Simulation summary

DFT-PBEsol run on Cu3Al2InO6 (C2/m) finished: electron effective mass m* = 0.60 m₀